DFT-r2SCAN predicts that tetragonal Ni6MnZr (P4/mmm) has a volume per atom of 12 Å³ per atom.
r²SCAN+rVV10 shifted to the HSE06 gap gives tetragonal BaLi2GeTe4 (I-42m) a computed absorption onset relative to the band gap of 1.22 eV, a direct absorption onset at α = 10 μm⁻¹ of 2.71 eV, a direct-transition absorption coefficient α(589 nm) of 1.0 per μm and an ideal solar conversion efficiency of a 0.5 micron thick PV cell without phonon-assisted absorption of 9.3 %.
DFT-r2SCAN gives tetragonal AlNb3Ti4 (P4/mmm) a ρλ along the worst axis of 14.0 ×10⁻¹⁶ Ω m².
DFT-r2SCAN gives orthorhombic RhGaCa2O5 (Cmc2_1) an average Ca Bader charge of 1.58 e, an average Ga Bader charge of 1.91 e, an average Rh Bader charge of 1.26 e and an average O Bader charge of -1.26 e.
DFT-r2SCAN gives tetragonal Pt4Ba2GeAs3 (P-4m2) a ρλ along the worst axis of 43.5 ×10⁻¹⁶ Ω m².
DFT-r2SCAN predicts that La2CuAl (Imm2) has an unsigned quadrupole coupling constant (QCC) of Al of 4.84 MHz and an Al NQR frequency ν_NQR (highest line) of 1.33 MHz.
r²SCAN+rVV10 predicts that antiperovskite SnSr3O (Pm-3m) has a shear elastic modulus of 41.6 GPa, a Young modulus of 98.0 GPa, a transverse contraction ratio of 0.18, a D_calc of 4.91 g cm⁻³, a K of 50.9 GPa and a universal elastic anisotropy index of 0.00. Experimentally, SnSr3O (Pm-3m) has a density of 4.78 g/cm³ (perovskite type).
DFT-r2SCAN gives cubic Zn6Mg22Sr (Fm-3m) a reflectivity (450 nm) of 81 %, a reflectivity (550 nm) of 81 %, a reflectivity (633 nm) of 80 % and a reflectivity (650 nm) of 80 %.
DFT-r2SCAN predicts that orthorhombic La3CO2 (Immm) has a principal component of the electric field gradient at the carbon site of 0.67 ×10²¹ V/m², an electric field gradient asymmetry η at the carbon nucleus of 0.55, a principal component of the electric field gradient at the oxygen site of -0.21 ×10²¹ V/m², an electric field gradient asymmetry η at the oxygen nucleus of 0.29, an unsigned quadrupole coupling constant (QCC) of O of 0.129 MHz and an O NQR frequency ν_NQR (highest line) of 0.038 MHz.
r²SCAN+rVV10 gives orthorhombic C5H9O4PS (Pna2_1) an electron density-of-states effective mass of 5.5 m₀, a CB effective density of states at 300 K of 3.2e+20 cm^-3, an energy separation to the next conduction band of 0.00 eV, a hole mass of 14 m₀, a hole DOS effective mass of 12 m₀ and a hole effective density of states (Nv) at 300 K of 1e+21 cm^-3.
DFT-r2SCAN predicts that orthorhombic Ni4SbAs (Imma) has an imaginary dielectric function ε2 (interband only) at 0.5 eV of 78, an imaginary dielectric function ε2 (interband only) at 0.75 eV of 41, an imaginary dielectric function ε2 (interband only) at 1 eV of 30, an imaginary dielectric function ε2 (interband only) at 1.25 eV of 29, an imaginary dielectric function ε2 (interband only) at 1.5 eV of 28 and an imaginary dielectric function ε2 (interband only) at 2 eV of 19.
DFT-r2SCAN predicts that orthorhombic GaNa2KO3 (Pnma) has a b-axis electron effective mass of 0.38 m₀, a me*[001] of 0.40 m₀ and an electron effective mass along a of 0.42 m₀.
DFT-r2SCAN predicts that rhombohedral Ti5CO2N2 (R-3m) has a nearest-neighbour Ti–N distance of 2.07 angstrom, a nearest-neighbour Ti–C distance of 2.08 angstrom and a nearest-neighbour Ti–O distance of 2.18 angstrom.
DFT-r2SCAN gives Ag6Zn (R-3m) a principal component of the electric field gradient at the zinc site of -0.19 ×10²¹ V/m², an electric field gradient asymmetry η at the zinc nucleus of 0.00, an unsigned quadrupole coupling constant (QCC) of Zn of 0.565 MHz and a Zn NQR frequency ν_NQR (highest line) of 0.170 MHz.
DFT-r2SCAN gives Y3Mg3Ir2Pd (P-62m) a Fermi-level density of states g(EF) in the presence of SOC of 0.56 per eV per atom.
DFT-r2SCAN gives Ti5Co4Pt (P4/mmm) a shear elastic modulus of 66.4 GPa, a Young modulus of 176 GPa, a transverse contraction ratio of 0.32, a D_calc of 8.05 g cm⁻³, a K of 166 GPa and a universal elastic anisotropy index of 0.55.
DFT-r2SCAN gives tetragonal Ca4As2S (I-42d) an electron density-of-states effective mass of 3.7 m₀, a CB effective density of states at 300 K of 1.8e+20 cm^-3, an energy separation to the next conduction band of 0.00 eV, a hole mass of 0.62 m₀, a hole DOS effective mass of 1.1 m₀ and a hole effective density of states (Nv) at 300 K of 2.8e+19 cm^-3.
r²SCAN+U predicts that rhombohedral Ti7MnCaSr7O24 (R3m) has an avg. Bader vol. (Sr) of 15.4 Å3, an avg. Bader vol. (Ca) of 12.3 Å3, an avg. Bader vol. (Mn) of 6.6 Å3, an avg. Bader vol. (Ti) of 6.6 Å3 and an avg. Bader vol. (O) of 12.4 Å3.
DFT-r2SCAN gives monoclinic TiZr2Mg3N6 (C2/m) a K/μ of 1.38, a longitudinal wave velocity of 8.86 km s⁻¹, a vt of 5.38 km s⁻¹, an average elastic wave velocity vm of 5.94 km s⁻¹, a Debye temperature θD of 797 K and a glass limit of κ_lat of 2.2 W m-1 K-1.
r²SCAN+rVV10 shifted to the HSE06 gap predicts that tetragonal K5Br4F (I4/mmm) has a direct absorption onset at α = 1 μm⁻¹ of 5.49 eV, a computed absorption onset relative to the band gap of 0.13 eV, a direct absorption onset at α = 10 μm⁻¹ of 6.63 eV, a direct-transition absorption coefficient α(589 nm) of 0.00 per μm and an ideal solar conversion efficiency of a 0.5 micron thick PV cell without phonon-assisted absorption of 0.0 %.
r²SCAN+U predicts that tetragonal VCrMg30O32 (P4/mmm) has a saturation magnetization of 0.019 T.
DFT-r2SCAN predicts that TiIrCuGa (F-43m) has an imaginary dielectric function ε2 (interband only) at 3 eV of 15 and an imaginary dielectric function ε2 (interband only) at 5 eV of 10.
r²SCAN+U shifted to the HSE06 gap predicts that triclinic MgFeVP4O14 (P1) has a computed absorption onset relative to the band gap of 0.05 eV, a direct absorption onset at α = 10 μm⁻¹ of 4.68 eV, a direct-transition absorption coefficient α(589 nm) of 0.00 per μm and an ideal solar conversion efficiency of a 0.5 micron thick PV cell without phonon-assisted absorption of 9.4 %.
r²SCAN+rVV10 predicts that cubic In5La3S12 (Ia-3d) has a ΔE(VB1–VB2) of 0.00 eV.